DFT results

We ran r2SCAN+rVV10 on PbTcCl6 (C2/m) and found that its Pb-site V_zz is -18.8 ×10²¹ V/m², its asymmetry parameter of the electric field gradient at Pb is 0.00, its Tc-site V_zz is -2.54 ×10²¹ V/m², its asymmetry parameter of the electric field gradient at Tc is 0.10, its absolute value of the nuclear quadrupole coupling constant of technetium is 7.92 MHz and its highest-frequency Tc NQR line is 1.32 MHz.
We ran r2SCAN on hexagonal Sr2LaGe6 (P6/mmm, No. 191) and found that its Sr-site V_zz is -0.22 ×10²¹ V/m², its asymmetry parameter of the electric field gradient at Sr is 0.00, its absolute value of the nuclear quadrupole coupling constant of strontium is 1.59 MHz, its highest-frequency Sr NQR line is 0.265 MHz, its La-site V_zz is -0.84 ×10²¹ V/m² and its asymmetry parameter of the electric field gradient at La is 0.00.
We ran r2SCAN on tetragonal Ba2MgPt4In3 (P-4m2, No. 115) and found that its Ba-site V_zz is 1.64 ×10²¹ V/m², its asymmetry parameter of the electric field gradient at Ba is 0.58, its absolute value of the nuclear quadrupole coupling constant of barium is 9.33 MHz, its highest-frequency Ba NQR line is 4.92 MHz, its Mg-site V_zz is 1.18 ×10²¹ V/m² and its asymmetry parameter of the electric field gradient at Mg is 0.00.
When trigonal NaMgNiAtO6 (P312, No. 149) is calculated with r2SCAN+U, the At-site V_zz is 7.45 ×10²¹ V/m², the asymmetry parameter of the electric field gradient at At is 0.00, the O-site V_zz is 13.5 ×10²¹ V/m², the asymmetry parameter of the electric field gradient at O is 0.36, the absolute value of the nuclear quadrupole coupling constant of oxygen is 8.37 MHz and the highest-frequency O NQR line is 2.45 MHz.